First-principles data

crystal & system & theory & remark & result \\
\hline
Si(100)-(2×1) surface made up of H–Si–Si–NH2 dimers with all NH2 groups on one side of the row & band of the Si-N stretch of NH2 bonded to Hf and Si (one mode per cell) at the reacting site after the step N-H* + HfCl4 → N-HfCl3* + HCl, cell area 1.2 nm² & r2SCAN+rVV10 & not checked against measurements; the product may have lower forms & IR band intensity per simulation cell (electric field along the surface normal) 11 km/mol \\
α-quartz SiO2(10-10) with 7.6 vicinal silanols per nm² & band of the bend of OH bonded to Si (one mode per cell) at the reacting site before the step O-H* + SiMe3(NMe2) → O-SiMe3* + HNMe2, 1.3 nm² cell & PBEsol & not checked against measurements; rough, from few k-points & infrared intensity per cell, sum of the two in-plane polarizations 120 km/mol \\
bare surface of amorphous InGaZnO4 & band of the antisymmetric Al-C stretch of CH3 bonded to Al (mixed with the skeletal bend at Al bonded to two C and two O; one mode per cell) at the reacting site before the step AlMe2* → AlMe* + Me* (earlier: AlMe3 monomer dissociates at its bond to Me), cell area 1.2 nm² & PBEsol & not checked against measurements; one small patch, and a learned potential made the glass; rough, from few k-points & infrared intensity per cell, sum of the two in-plane polarizations 230 km/mol \\
Ru(0001), with a quarter layer of O in hcp hollows (2×2) & band of the C-H stretch of CH3 bonded to N (the 3rd highest in wavenumber of 4 such; one mode per cell) at the reacting site after the step Hf(NMe2)4 → Hf(NMe2)3* + NMe2*, cell area 1.0 nm² & rev-vdW-DF2 & not checked against measurements; the product may have lower forms & IR band intensity per simulation cell (electric field along the surface normal) 3.8 km/mol \\
OH/NH-terminated β-Si3N4(0001) (6.0 OH nm⁻², 6.0 NH nm⁻²) & band of the Si-O stretch of OH bonded to Si (4 modes per cell) at the reacting site before the step O-H* + Hf(NMe2)4 → O-Hf(NMe2)3* + HNMe2, cell area 1.5 nm² & rev-vdW-DF2 & not checked against measurements & IR band intensity per simulation cell (electric field along the surface normal) 170 km/mol \\